Calculated properties

Q: What does transition-state theory with Eckart tunneling on PBE0-D3(BJ)//ωB97X-D3(BJ) give for the exchange reaction TiI4(g) + Si2H6(g) → TiHI3(g) + SiH3SiH2I(g) (remark: not checked against measurements)?
A: The log10(k$_∞$/cm³ molecule⁻¹ s⁻¹) at 100 °C is -26.7, the log10(k$_∞$/cm³ molecule⁻¹ s⁻¹) at 200 °C is -24.1, the log10(k$_∞$/cm³ molecule⁻¹ s⁻¹) at 300 °C is -22.4 and the log10(k$_∞$/cm³ molecule⁻¹ s⁻¹) at 400 °C is -21.1.

Task: estimate the transition-state theory with Eckart tunneling on PBE0-D3(BJ)//ωB97X-D3(BJ) result for the gas-phase reaction Mo(CO)5 + HOSiH2OSiH2OH → MoH(OSiH2OSiH2OH)(CO)5 (second reactant: a molecular model of a pair of neighbouring silanols; surface modeled: silica) (remark: not checked against measurements; a proton relay through the neighboring OH wasn't searched, and can be far lower).
Answer: log10(k$_∞$/cm³ molecule⁻¹ s⁻¹) at 100 °C -25.8, log10(k$_∞$/cm³ molecule⁻¹ s⁻¹) at 200 °C -23.7, log10(k$_∞$/cm³ molecule⁻¹ s⁻¹) at 300 °C -22.3 and log10(k$_∞$/cm³ molecule⁻¹ s⁻¹) at 400 °C -21.2

Task: estimate the transition-state theory with Eckart tunneling on r2SCAN-D4//ωB97X-D3(BJ) result for the gas-phase ligand exchange Ru(MeCp)2 + AlH3 → RuH(MeCp) + AlH2(MeCp) (remark: not checked against measurements; in ωB97M-V at 300 °C it's limited by the products' separation, so only an upper bound).
Answer: log10(k$_∞$/cm³ molecule⁻¹ s⁻¹) at 100 °C -42.6, log10(k$_∞$/cm³ molecule⁻¹ s⁻¹) at 200 °C -34.7, log10(k$_∞$/cm³ molecule⁻¹ s⁻¹) at 300 °C -29.5 and log10(k$_∞$/cm³ molecule⁻¹ s⁻¹) at 400 °C -25.9

Task: estimate the transition-state theory with Eckart tunneling on r2SCAN-D4//ωB97X-D3(BJ) result for the gas-phase ligand-exchange reaction TaCl$_5$ + SiH(CH$_3$)$_3$ → TaHCl$_4$ + SiCl(CH$_3$)$_3$ (remark: not checked against measurements).
Answer: log10(k$_∞$/cm³ molecule⁻¹ s⁻¹) at 100 °C -22.3, log10(k$_∞$/cm³ molecule⁻¹ s⁻¹) at 200 °C -20.7, log10(k$_∞$/cm³ molecule⁻¹ s⁻¹) at 300 °C -19.6 and log10(k$_∞$/cm³ molecule⁻¹ s⁻¹) at 400 °C -18.9

Task: estimate the transition-state theory with Eckart tunneling on PBE0-D3(BJ)//ωB97X-D3(BJ) result for the gas-phase reaction MoCl5 + Si(OOH)(OSiH3)3 → Mo(OOSi(OSiH3)3)Cl4 + HCl (second reactant: a molecular model of a hydroperoxide; surface modeled: silica) (remark: not checked against measurements; another of the model's groups binds in the highest saddle, which may lie too low).
Answer: log10(k$_∞$/cm³ molecule⁻¹ s⁻¹) at 100 °C -18.5, log10(k$_∞$/cm³ molecule⁻¹ s⁻¹) at 200 °C -18.3, log10(k$_∞$/cm³ molecule⁻¹ s⁻¹) at 300 °C -18.1 and log10(k$_∞$/cm³ molecule⁻¹ s⁻¹) at 400 °C -17.9

Q: What does transition-state theory with Eckart tunneling on PW6B95-D3(BJ)//ωB97X-D3(BJ) give for the gas-phase reaction CH3C(O)OH + cyclo[NHSiH2NHSiH2] → CH3C(O)OSiH2NHSiH2NH2 (second reactant: a molecular model of a silazane ring of two Si; surface modeled: silicon nitride) (remark: not checked against measurements; a structure keeps a stray imaginary mode; overstated, as the saddle lies below the reactants)?
A: The log10(k$_∞$/cm³ molecule⁻¹ s⁻¹) at 100 °C is -12.4, the log10(k$_∞$/cm³ molecule⁻¹ s⁻¹) at 200 °C is -13.0, the log10(k$_∞$/cm³ molecule⁻¹ s⁻¹) at 300 °C is -13.3 and the log10(k$_∞$/cm³ molecule⁻¹ s⁻¹) at 400 °C is -13.5.

Q: What does transition-state theory with Eckart tunneling on PBE0-D3(BJ)//ωB97X-D3(BJ) (ωB97X-V for some structures) give for the gas-phase reaction MoOCl4 + Si(OH)(CH3)(OSiH3)2 → Mo(OSi(CH3)(OSiH3)2)(OH)Cl4 (second reactant: a molecular model of a silanol beside a methyl; surface modeled: a low-k organosilicate) (remark: not checked against measurements)?
A: The log10(k$_∞$/cm³ molecule⁻¹ s⁻¹) at 100 °C is -27.8, the log10(k$_∞$/cm³ molecule⁻¹ s⁻¹) at 200 °C is -25.5, the log10(k$_∞$/cm³ molecule⁻¹ s⁻¹) at 300 °C is -24.0 and the log10(k$_∞$/cm³ molecule⁻¹ s⁻¹) at 400 °C is -22.9.

Q: What does transition-state theory with Eckart tunneling on r2SCAN-D4//ωB97X-D3(BJ) give for the gas-phase reaction WF6 + B(OH)(OSiH3)2 → W(OB(OSiH3)2)F5 + HF (second reactant: a molecular model of boron's hydroxyl; surface modeled: silica) (remark: not checked against measurements)?
A: The log10(k$_∞$/cm³ molecule⁻¹ s⁻¹) at 100 °C is -25.6, the log10(k$_∞$/cm³ molecule⁻¹ s⁻¹) at 200 °C is -23.4, the log10(k$_∞$/cm³ molecule⁻¹ s⁻¹) at 300 °C is -21.9 and the log10(k$_∞$/cm³ molecule⁻¹ s⁻¹) at 400 °C is -20.9.

Task: estimate the transition-state theory with Eckart tunneling on ωB97M-V//ωB97X-D3(BJ) result for the gas-phase ligand-exchange reaction SiHCl$_3$ + SiH$_3$N(CH$_3$)$_2$ → SiHCl$_2$N(CH$_3$)$_2$ + SiH$_3$Cl (remark: not checked against measurements; part of the path wasn't followed, so the barrier may be higher).
Answer: log10(k$_∞$/cm³ molecule⁻¹ s⁻¹) at 100 °C -23.1, log10(k$_∞$/cm³ molecule⁻¹ s⁻¹) at 200 °C -21.6, log10(k$_∞$/cm³ molecule⁻¹ s⁻¹) at 300 °C -20.6 and log10(k$_∞$/cm³ molecule⁻¹ s⁻¹) at 400 °C -19.8

Q: What does transition-state theory with Eckart tunneling on PW6B95-D3(BJ)//ωB97X-D3(BJ) give for the gas-phase addition MoO2I2 + CH3OH → MoO(CH3O)(OH)I2 (remark: not checked against measurements; may be far slower at low pressure)?
A: The log10(k$_∞$/cm³ molecule⁻¹ s⁻¹) at 100 °C is -23.6, the log10(k$_∞$/cm³ molecule⁻¹ s⁻¹) at 200 °C is -21.8, the log10(k$_∞$/cm³ molecule⁻¹ s⁻¹) at 300 °C is -20.5 and the log10(k$_∞$/cm³ molecule⁻¹ s⁻¹) at 400 °C is -19.6.

Q: What does transition-state theory with Eckart tunneling on PW6B95-D3(BJ)//ωB97X-D3(BJ) give for the gas-phase reaction Si(CH3)3(OCH3) + cyclo[OSiH2OSiH2] → Si(CH3)3(OSiH2OSiH2OCH3) (second reactant: a molecular model of a siloxane ring of two Si; surface modeled: silica) (remark: not checked against measurements)?
A: The log10(k$_∞$/cm³ molecule⁻¹ s⁻¹) at 100 °C is -19.5, the log10(k$_∞$/cm³ molecule⁻¹ s⁻¹) at 200 °C is -18.8, the log10(k$_∞$/cm³ molecule⁻¹ s⁻¹) at 300 °C is -18.3 and the log10(k$_∞$/cm³ molecule⁻¹ s⁻¹) at 400 °C is -17.9.

Q: What does transition-state theory with Eckart tunneling on CCSD(T)//ωB97X-D3(BJ) give for the protonolysis reaction PtCl2(CO)2(g) + CH3OH(g) → Pt(CH3O)Cl(CO)2(g) + HCl(g) (remark: the same calculation in ωB97M-V missed its lab check on rates; one step's saddle wasn't found in DFT; its basis overbinds saddles with such heavy atoms, so the barrier is probably too low)?
A: The log10(k$_∞$/cm³ molecule⁻¹ s⁻¹) at 100 °C is -28.6, the log10(k$_∞$/cm³ molecule⁻¹ s⁻¹) at 200 °C is -25.6, the log10(k$_∞$/cm³ molecule⁻¹ s⁻¹) at 300 °C is -23.6 and the log10(k$_∞$/cm³ molecule⁻¹ s⁻¹) at 400 °C is -22.2.